Computed values

At the DFT (r2SCAN) level, Sc2Co5SiB2 [P4/mbm] shows a magnetic moment of 0.11 μB per atom.